At the PBEsol on HSE06 geometries level, a substitutional Cr impurity at the La site (Cr_La) in A-type La2O3 (charge 0, spin 3/2, about Cs symmetry, nucleus: La with 7 O at 2.34 to 2.74 Å, 3.38 Å from the atom with the most spin, mean of 3 alike) (remark: hardly checked against measurements for such a metal; the isotropic part lacks core polarization) shows a ¹³⁹La isotropic hyperfine coupling constant of 13.3 MHz and an anisotropic ¹³⁹La hyperfine coupling constant b (A∥ = a + 2b) of 0.74 MHz.